[rev-vdW-DF2] the reaction CpH* → (Cp)* + H* on Si-terminated MnP-type RhSi(011) (axes b < a < c) (remark: not checked against measurements): ΔE_rxn (species adsorbed separately) = 0.48 eV
[DD-PBE0 on HSE06 geometries] β-Si3N4, Mg–vacancy complex (Mg_Si–v_N), charge -2, spin 1/2, on the N site with 3 Si at a mean 1.73 Å, about Cs symmetry, nucleus: Si with 3 N at 1.78 Å, with the most spin (remark: the isotropic part lacks core polarization): A_iso(²⁹Si) = -846 MHz, axial component b of the ²⁹Si hyperfine tensor (A∥ = a + 2b) = -33.1 MHz
[PBEsol on rescaled r2SCAN geometries] Mo [Im-3m, No. 229], unsupported Ø 1.69 nm nanowire with [100] axial orientation, made, 45 atoms per period: electronic density of states at the Fermi energy, N(EF) = 0.957 states/(eV atom)
[ωB97M-V//ωB97X-D3(BJ)] gaseous GaMe(PH3), name: methyl(phosphine)gallium: contribution of gallium 4s atomic orbitals to the molecular orbital that loses an electron on vertical ionization = 31 %, contribution of carbon 2p atomic orbitals to the molecular orbital that loses an electron on vertical ionization = 31 %, contribution of gallium 4p atomic orbitals to the molecular orbital that loses an electron on vertical ionization = 26 %, fraction of the vertically ionized orbital outside the occupied free-atom shells = 5 %, rms radius of the orbital vacated by ionization without geometry relaxation = 1.9 Å
[r²SCAN] c-Si, B–N complex (B_Si–N_Si), charge 0, C3v symmetry, local vibrational mode: the 2nd highest of 2, 2-fold degenerate: fraction of the mode's kinetic energy localized on the defect's N atom = 0.79, squared amplitude of the normalized mass-weighted eigenvector on a Si atom 1.84 Å from the defect N, largest of 3 such values = 0.07, mode KE fraction on one Si at 1.84 Å from defect N (2nd highest of 3 values) = 0.07, fraction of the mode's kinetic energy on a Si atom 1.84 Å from the defect's N atom (3rd largest fraction among 3 such atoms) = 0.07
[harmonic transition-state theory on rev-vdW-DF2] loss of one H atom from adsorbed CH3N to the surface, forming CH2N* and H*, on Si-terminated Mo5Si3(110) (remark: this method missed its lab check on barriers): log10 of the forward rate coefficient in s⁻¹ at 200 °C = 2.6, log10 of the forward rate coefficient in s⁻¹ at 300 °C = 4.4, log10 of the forward rate coefficient in s⁻¹ at 400 °C = 5.6, log10 of the reverse rate constant in s⁻¹ at 300 °C, per site at unit coverages = 6.2
[PBEsol] isolated Mo adatom on Cu(100) covered with 0.25 ML of Cl (remark: not checked against measurements; the added element's arrangement is assumed): lowest hopping diffusion barrier = 0.600 eV
[optB88-vdW//rev-vdW-DF2] an adlayer of acac on Al-terminated θ-CuAl2(001), 1.46 nm² cell, acac: acetylacetonate (remark: not checked against measurements): adlayer energy of formation normalized per adsorbate, 0.7 adsorbates per nm², reference gases CH4, H2O and H2 = 2.19 eV
[HSE06 ΔSCF on r2SCAN geometries] Si2N2O [Cmc21, No. 36], P–H complex (P_Si–H_i), charge 0, atom: P with 1 H at 1.42 Å, 1 O at 1.61 Å and 3 N at 1.69 to 1.89 Å, part of the defect (remark: such values missed their lab check, which had only other elements): P 2p BE shift referenced to the phosphorus-on-silicon defect with charge +1 = -1.82 eV
[r2SCAN+rVV10] single Zr atom on freestanding pristine monolayer 1T-SnS2 (remark: this method missed its lab check; may not be converged): Eb at the lowest-energy site, relative to the free atom (positive = bound) = 8.36 eV, transition-state energy for penetration relative to the free atom = -4.59 eV, energy change on moving one Zr atom from the bulk to its most stable site = -2.40 eV, energy relative to bulk Zr at the transition state for passing through = 1.37 eV
[PBE0-D3(BJ)//ωB97X-D3(BJ)] gas-phase dissociative electron attachment e⁻ + Ir(CNMe) → Ir + CNMe⁻ (as loosely held pieces), CNMe: methyl isocyanide (remark: not checked against measurements): minimum energy thermochemically required for the reaction at 0 K = 3.16 eV
[r²SCAN] wurtzite Al0.67Sc0.33N with 8.33% Zn and 8.33% Ti on the cation sublattice, unstressed single-domain crystal, disorder represented by a single Al24Sc16Ti4Zn4N48 quasirandom cell (remark: not checked against measurements): C11 = 289 GPa, C12 = 149 GPa, C13 = 132 GPa, C33 = 174 GPa, C44 = 96 GPa
[LAK on r2SCAN geometries] amorphous 2:3:1 indium-gallium-zinc oxide, H atom (neighbours Zn at 1.85 Å (which has 5 O), Zn at 1.86 Å (4 O); nearest O at 2.57 and 2.58 Å) with the most spin in its sphere at interstitial H (charge 0; as H on metal; nearest metals Zn at 1.9 Å, Zn at 1.9 Å, In at 2.8 Å, In at 3.0 Å and Ga at 3.2 Å) (remark: a learned potential made the glass; this form is never the stable one in HSE06): s-orbital spin population in the atom's PAW sphere = 0.190 electrons
[r²SCAN] amorphous 2:1:1 indium-gallium-zinc oxide, In atom (bonded to 6 O at 2.13 to 2.39 Å), non-defective cell, melt-quench realization 2 (remark: such values missed their lab check, which had only other elements; a learned potential made the glass): C_Q(¹¹⁵In) = 143 MHz, quadrupolar asymmetry parameter ηQ = 0.20
[PBE0-D3(BJ)//ωB97X-D3(BJ)] gas-phase dissociation Zr(SiMe3)Cl3 → Zr(SiMe3)Cl2 + Cl (remark: not checked against measurements): bond dissociation energy at 0 K = 5.24 eV
[HSE06 on r2SCAN geometries] reduced-density amorphous InGaZnO4 (ρ = 5.53 g cm⁻³), Zn atom (bonded to 4 O; to 3 O without the defect; 3.67 Å from the defect) at an O vacancy (charge +2; the missing O was bonded to 2 In, 1 Ga and 1 Zn; nearest metals Ga at 2.2 Å, In at 2.3 Å, In at 2.6 Å, Zn at 3.7 Å and Zn at 3.7 Å) (remark: such values missed their lab check; a learned potential made the glass; includes a lasting rearrangement of the glass): nuclear quadrupole coupling constant C_Q of ⁶⁷Zn = -33.2 MHz